## CuTcO4 (Pna21), (010) surface
r2SCAN+U+rVV10 results
remark: perhaps lowered by a distortion
surface formation energy: 0.37 J m⁻²

## CaHgMo2O8 (I-4), (112) surface
r²SCAN results
surface formation energy: 0.53 J m⁻²